Simulation summary

1. ScHfCoZn (P4mm): DFT (PBEsol) magnetic moment 0.06 Bohr magnetons per atom
2. In2Sb2Se3Te3 (R3m, #160): MACE-MPA-0+D3(BJ) (machine-learned potential) enthalpy of formation -0.33 eV/atom
3. La4Mg4N4O3S (Cm, #8), +4.5% biaxial strain in the (001) plane: PET-OMAD-S+D3(BJ) (machine-learned potential) volume 17.5 Å³ per atom
4. Cl6Cs2RhTl (Fm-3m, #225): rSCAN enthalpy of formation -1.52 eV/atom
5. Co4RuAl3 (P4mm): MS1 (remark: doubtful: it includes the strain energy of another functional's geometry) enthalpy of formation -0.35 eV/atom
6. MoF6 (Pnma), +1.5% uniaxial strain along [001]: r2SCAN+D3(BJ) average nearest-neighbour interatomic distance 1.836 Å, shortest Mo–neighbor distance in the first coordination shell 1.834 Å, maximum first-shell bond length around molybdenum 1.840 Å
7. SiO2 (P21/c), -3% biaxial strain in the (001) plane: DFT (PBEsol) lattice parameter a 13.55 Å, cell parameter along the b axis 4.881 Å, c lattice constant 17.64 Å, calculated density 2.142 g/cm³, average nearest-neighbour interatomic distance 1.613 Å, shortest Si–neighbor distance in the first coordination shell 1.605 Å [experiment: unstrained SiO2 (amorphous, fused quartz glass): density 2.2 g/cm³ (293 K)]
8. CoCuIn2Ni2 (P3m1, #156), +3% biaxial strain in the (0001) plane: PBEsol+DMFT largest persistent d-electron local moment in the paramagnet 0.604 μ_B, largest instantaneous d-shell magnetic moment 1.477 μ_B, effective mass enhancement 1.782
9. CoMn2O4S2 (Cm, #8): rVV10 volume 13.1 Å³ per atom
10. BeHgS2 (R3m, #160): DFT (PBEsol) elastic Debye temperature θ_D 274.4 K
11. CePdSi (P63/mmc): SevenNet-0 (machine-learned potential) Voigt–Reuss–Hill shear modulus 23.71 GPa, aggregate Young's modulus Y (VRH) 65.98 GPa, C11 159.2 GPa, C12 116.7 GPa, C13 76.54 GPa, C33 104.3 GPa
12. In3S4 (Cmmm, #65), -2% uniaxial strain along [010]: r2SCAN meta-GGA density of states within about 0.2 eV of the Fermi energy 0.134 states/eV per atom, axial stress under uniaxial loading (tensile positive) -2.218 GPa
13. CoGeV (Pnma, #62), +2% biaxial strain in the (100) plane: DFT (PBEsol) density of states within about 0.4 eV of the Fermi energy 1.018 states/eV per atom, strain-induced change in total energy 10.45 meV/atom, half-trace of the in-plane stress tensor (compression negative) 6.449 GPa
14. wolframite-type MnMoO4 (P2/c, #13), -0.75% biaxial strain in the (001) plane: HSE06 hybrid DFT maximum site-projected spin moment 4.498 μ_B
15. C6Cl2N2S4 (P21/c, #14): DD-r2SCANH computed min. direct gap 1.871 eV
16. AgBa4CuIn2O8 (I4/mmm, #139): r2SCAN meta-GGA volume 19.1 Å³ per atom